First-principles data

crystal, case, functional, remark, lower limit of log10 of the uptake rate on Ir(111) over that on SiO2 (250 °C), lower limit of log10 of the uptake rate on Ir(111) over that on SiO2 (350 °C), upper limit of log10 of the uptake rate on Ir(111) over that on SiO2 (250 °C), upper limit of log10 of the uptake rate on Ir(111) over that on SiO2 (350 °C)
"bare iridium(111) versus amorphous SiO2, OH coverage 4.1 nm⁻²", "initial uptake of tricarbonyl(trimethylenemethane)ruthenium with no inhibitor, precursor pressure of 10 Pa", transition-state theory on r²SCAN+rVV10 (no better than guessing on published processes), "this method missed its lab check on sticking probabilities; first steps on ideal surfaces, not a film's selectivity; one patch of a glass that a learned potential made; the limits are for a further step that takes 1 s or no time; the reference surface relaxed to a lower form; the slab has a lower form; this approach missed its lab check on selectivity; uptake on Ir(111) may be too high", 7.3, 7.0, 8.8, 10.3